Calculated properties

RuWO4 [P21212] by r2SCAN+U => formation enthalpy -1.8 eV atom⁻¹
GeRa₂ [Pnma] by r2SCAN => formation enthalpy -0.5 eV atom⁻¹
Ge₂Nd₂PbZn₆ [Amm2] by r2SCAN => formation enthalpy -0.4 eV atom⁻¹
CaCo₂O₄ [P2₁/m] by r2SCAN => formation enthalpy -1.9 eV atom⁻¹
GaNNb₂ [P6₃/mmc] by r2SCAN => formation enthalpy -0.8 eV atom⁻¹
Ba6CoSc2Ta3O18 [R-3m] by r2SCAN+rVV10 => formation enthalpy -3.3 eV atom⁻¹
defect chalcopyrite zinc aluminum telluride by r2SCAN => formation enthalpy -0.6 eV atom⁻¹
B₁₂Li₅Si₂ [P1̄] by r2SCAN => formation enthalpy -0.2 eV atom⁻¹